HSE06+D3(BJ) predicts that Nb2ReWSe8 (Cm) (remark: doubtful: it includes the strain energy of another functional's geometry) has an alloy formation enthalpy from the Pm parent compounds NbReSe₄ and NbWSe₄ of -4.690 meV per atom.